First-principles data

TiWMo2Co12 (P-6m2), Ta(Mo), 1 in every 6 substituted; PBEsol; average DOS within approximately ±0.4 eV of the Fermi level 0.950 states/eV per atom
Ca5Ga3 (Fmmm); N12; average DOS within approximately ±0.4 eV of the Fermi level 0.848 states/eV per atom
YNi4Sb2 (P42/mnm); optB86b-vdW; average DOS within approximately ±0.4 eV of the Fermi level 0.790 states/eV per atom
CaHfSb2 (R-3m); PBEsol; average DOS within approximately ±0.4 eV of the Fermi level 0.257 states/eV per atom
fluorite-type CoSi2 (Fm-3m), Cr substituting for Co, 1 in 8; mBEEF; average DOS within approximately ±0.4 eV of the Fermi level 0.349 states/eV per atom
Nb6RhAu (Pm-3), Pd substituting for Au, 1 in 4; r2SCAN; average DOS within approximately ±0.4 eV of the Fermi level 0.964 states/eV per atom
Nb9Mo7 (Pm-3m), Hf(Mo) (site 2 of 3), 1 in every 14 substituted; PBEsol; average DOS within approximately ±0.4 eV of the Fermi level 0.829 states/eV per atom
Sn3Si5 (P3m1), neutral V(Sn) (next to 1 Si and 3 Sn), supercell size: 32 atoms; LAK; average DOS within approximately ±0.4 eV of the Fermi level 0.224 states/eV per atom
Y2Pt3PdGa2 (P3m1), neutral Ga(Pd), supercell size: 32 atoms; HSE06; average DOS within approximately ±0.4 eV of the Fermi level 0.397 states/eV per atom
IrNi2Sb6 (P-31m), Co(Ni), 1 in every 6 substituted; SOGGA; average DOS within approximately ±0.4 eV of the Fermi level 0.372 states/eV per atom
ScAsTe (P4/nmm), neutral Sc(i), supercell size: 24 atoms; r2SCAN+SOC; average DOS within approximately ±0.4 eV of the Fermi level 0.162 states/eV per atom
Rb2NbBr2I4 (C2/m), Cl(I) (3-fold site), 1 in every 16 substituted; HSE06; average DOS within approximately ±0.4 eV of the Fermi level 0.335 states/eV per atom